Computed values

compound	case	functional	remark	result
Cl in an interstitial site at the interface between NiSi(100) and the Si(111) substrate	impurity sheet density 1.3×10¹⁴ cm⁻²	hybrid DFT (HSE06)	another sort of site lies lower; the contact is strongly strained; a lone dopant may differ; an idealized interface; the same calculation in r2SCAN failed its lab check	ΔE_seg (bulk Si → interface) -1.44 eV; dopant energy at the interface relative to that in bulk NiSi -3.38 eV; dopant energy difference (NiSi interior minus Si interior) 1.94 eV
Si(001)/TiN(001) heterointerface with As atoms occupying Si sites	impurity sheet density 0.67×10¹⁴ cm⁻²	DFT (r2SCAN)	the reference site may not be converged; an idealized interface; this method failed its lab check	ΔE_seg (bulk Si → interface) -1.36 eV
palladium contact on GaAs, Pd(001)/GaAs(001), with oxygen on the arsenic site at the interface	impurity sheet density 1.56×10¹⁴ cm⁻²	hybrid DFT (HSE06)	an idealized interface; the same calculation in r2SCAN failed its lab check on Si and Ge	dopant energy at the interface relative to that in bulk GaAs -1.59 eV
Cl as an interstitial at the interface of MoSi2(001) on Si(110)	1.59×10¹⁴ per cm²	hybrid DFT (HSE06)	another sort of site lies lower; the contact is strongly strained; a lone dopant may differ; an idealized interface; the same calculation in r2SCAN failed its lab check	ΔE_seg (bulk Si → interface) -2.19 eV; dopant energy at the interface relative to that in bulk MoSi2 -6.98 eV; dopant energy difference (MoSi2 interior minus Si interior) 4.79 eV